First-principles data

[DFT (r2SCAN)] orthorhombic Al2GaInSb4 (Amm2, No. 38): lowest optical-branch frequency at the BZ center (negative for an imaginary mode) = 38.02 cm-1, orientation-averaged phonon thermal conductivity at 300 K = 19.63 W/(m·K), lattice thermal conductivity (κ_xx + κ_yy + κ_zz)/3 at 300 K with one isotope per element = 19.86 W/(m·K)
[DFT (r2SCAN)] CsKSb2SSe3 (P1), -2.25% biaxial strain in the (001) plane: lowest optical-branch frequency at the BZ center (negative for an imaginary mode) = 28.74 cm-1, mean high-frequency relative permittivity = 5.294, long-wavelength index of refraction (isotropic average) = 2.301
[PET-OMat-S (machine-learned potential)] rutile TaO2 (P4_2/mnm, No. 136): lowest optical-branch frequency at the BZ center (negative for an imaginary mode) = 78.73 cm-1
[DFT (r2SCAN)] monoclinic Ga2InSbAs2 (Cm, No. 8): lowest optical-branch frequency at the BZ center (negative for an imaginary mode) = 58.72 cm-1, orientation-averaged phonon thermal conductivity at 300 K = 17.64 W/(m·K), lattice thermal conductivity (κ_xx + κ_yy + κ_zz)/3 at 300 K with one isotope per element = 17.80 W/(m·K)
[hybrid DFT (HSE06)] hexagonal V3C2Si (P6_3/mmc, No. 194): lowest optical-branch frequency at the BZ center (negative for an imaginary mode) = 89.64 cm-1
[DFT (r2SCAN)] cubic Al4AsBi3 (P-43m, No. 215): lowest optical-branch frequency at the BZ center (negative for an imaginary mode) = 50.61 cm-1
[DFT (r2SCAN)] L12 Ru3Nb, +1% strain applied along the [001] axis: lowest optical-branch frequency at the BZ center (negative for an imaginary mode) = 132.1 cm-1
[DFT (PBEsol)] tetragonal GaAlSe5 (I-4, No. 82), under an applied pressure of 1.5 GPa: lowest optical-branch frequency at the BZ center (negative for an imaginary mode) = 86.02 cm-1, mean high-frequency relative permittivity = 11.71, long-wavelength index of refraction (isotropic average) = 3.423, n_e − n_o = -0.790
[DFT (PBEsol)] orthorhombic MgSrBaSb2 (Cmc2_1, No. 36): lowest optical-branch frequency at the BZ center (negative for an imaginary mode) = 54.32 cm-1
[hybrid DFT (HSE06)] cubic ZrCa6Se2S6 (Fm-3m, No. 225): lowest optical-branch frequency at the BZ center (negative for an imaginary mode) = 97.00 cm-1
[GFN1-xTB (tight binding)] tetragonal AlIn2P2As (I-4m2, No. 119): lowest optical-branch frequency at the BZ center (negative for an imaginary mode) = 31.99 cm-1
[DFT (PBEsol)] tetragonal PtBa2H4 (I4/mmm, No. 139): lowest optical-branch frequency at the BZ center (negative for an imaginary mode) = 61.37 cm-1